1. In-Ga-Zn oxide (amorphous, 5:1:3 metal atomic ratio), O atom (bonded to 2 In and 1 Ga; 3.85 Å from the defect) at interstitial H (charge -1; as a hydroxyl; nearest metals Zn at 2.4 Å, Ga at 2.5 Å, In at 2.6 Å, In at 2.7 Å and In at 2.8 Å): r²SCAN (remark: not checked against measurements; a learned potential made the glass; metals trap two of the electrons, and in HSE06 such forms are almost never as stable as charge +1; without the cell's charged background, about 0.2 eV higher per unit of positive charge; with the core hole its sign may differ) initial-state ΔBE(O 1s) vs. the O mean in the defect-free film -0.16 eV, change in the atom's initial-state O 1s binding energy on introducing the defect 0.08 eV